DFT results

According to PBE+D3(BJ), CuS₃Sc₂Se in P6̄m2 (uniaxially strained by -0.75% along [112̄0]) has a volume per atom of 21 A^3/atom.